With r2SCAN+D4, we obtain for InCu2Ag2(11-20) surface (R-3m, rhombohedral) (10.1 Å film) a workfunction of 4.15 eV. With HSE06 hybrid DFT, we obtain for the (001) surface of CaCu2In (Pmma) (21.5 Å film) a workfunction of 3.46 eV. With HSEsol, we obtain for Zr3SiN(100) surface (Cmcm, orthorhombic) (5.1 Å film) a workfunction of 3.32 eV. With rev-vdW-DF2, we obtain for Nb2Ta(001) surface (I4/mmm, tetragonal) (9.8 Å film) a workfunction of 3.80 eV. Calculations on Ga2Pt2Ba(100) surface (P4/nmm, tetragonal) (8.9 Å film) with TASK yield a workfunction of 2.87 eV. With r2SCAN meta-GGA, we obtain for the (010) surface of MoRuGe4 (P21/m) (5.2 Å film) a workfunction of 4.61 eV. With r2SCAN meta-GGA, we obtain for C49-titanium disilicide(110) surface (17.0 Å film) a workfunction of 3.36 eV. When TiSi2 (Fddd) is measured, the work function is 4 eV. With r2SCAN meta-GGA, we obtain for RhSr2BaO5(100) surface (Immm, orthorhombic) (5.7 Å film) a workfunction of 3.22 eV.